{"compound": "C15 HoRh₂", "method": "r2SCAN", "shear elastic modulus [GPa]": 68, "elastic modulus [GPa]": 181}
{"compound": "Gd2Ni2In", "space_group": "Cmmm", "system": "(001) surface", "method": "RPBE", "RPBE adsorption energy of CH₃ [eV]": 0.34}
{"compound": "Ge₄Sc₂Zr₃", "space_group": "Pnma, #62", "system": "(100) surface plane", "method": "r2SCAN", "remark": "perhaps lowered by a distortion", "E_surf [J m⁻²]": 1.54}
{"compound": "SrS2", "space_group": "I4/mcm", "method": "r²SCAN+rVV10, without spin-orbit coupling, averaged at 300 K, over all directions", "mean hole effective mass mh* [m_0]": 0.55}
{"compound": "Au₄In₂La", "space_group": "I4/mmm, #139", "method": "r2SCAN", "cell volume per atom [A^3/atom]": 21.2}
{"compound": "Au3AsS4", "space_group": "I-42m", "method": "HSE06", "calculated band gap [eV]": 0.00}
{"compound": "Cu₂HgSiTe₄", "space_group": "I4̄, #82", "method": "r²SCAN+rVV10", "shear elastic modulus [GPa]": 23, "elastic modulus [GPa]": 60}
{"compound": "ordered MgSe₀.₂S₀.₈", "space_group": "R3̄m, #166", "method": "HSE06", "calculated band gap [eV]": 2.95}